Simulation summary

formula & case & method & remark & result \\
\hline
amorphous SiO$_2$ with an OH coverage of 4.1 nm⁻² & etch step (*O)2SiF(OH) + HF(g) + HF(g) → (*O)2SiF2 + HF(g) + H2O(g) (HF replacing OH, with a second HF as the proton's relay), at a site where one Si atom starts bonded to F at 1.59, O at 1.59, O at 1.61, O at 1.63 Å, 1.45 nm² cell & r2SCAN+rVV10 & not checked against measurements; one patch of a glass that a learned potential made; one site of one small amorphous model; the reference surface relaxed to a lower form; the surface is metastable, as it has a lower form & combined adsorption energy of the two reactant molecules before reaction (negative = exothermic) -1.19 eV; ΔE$_{rxn}$ (separated reactants → separated products) -0.26 eV; final-state energy before desorption, relative to the separated reactants -1.33 eV; E$_{des}$ of both gaseous products 1.06 eV \\
H-terminated Si(111) (one H per surface Si atom) & etch step (*Si)Si(OH)3 + H2O(g) + NH3(g) → *SiH + NH3(g) + Si(OH)4(g) (H2O breaking the last Si-Si back bond, with NH3 as the proton's relay; once the site has reacted with 2 H2O), 1.15 nm² cell & HSE06-D3(BJ)//r2SCAN+rVV10 with a CCSD(T) cluster correction & not checked against measurements & combined adsorption energy E$_{ads}$ of both molecules in the pre-reaction complex (negative if favourable) -0.93 eV \\
β-Si3N4(0001) with 6.0 OH and 6.0 NH per nm² & etch step (*N)SiF3 + HF(g) + H2O(g) → *NH + H2O(g) + SiF4(g) (HF breaking the last Si-N back bond, with H2O as the proton's relay; once the site has reacted with 2 HF), 1.50 nm² cell & r2SCAN+rVV10 & not checked against measurements; the surface is metastable, as it has a lower form & combined adsorption energy E$_{ads}$ of both molecules in the pre-reaction complex (negative if favourable) -1.33 eV; ΔE (separated reactants → separated products) -0.84 eV; adsorbed product complex energy with respect to the isolated reactants -1.79 eV; energy required to desorb both gaseous products 0.95 eV \\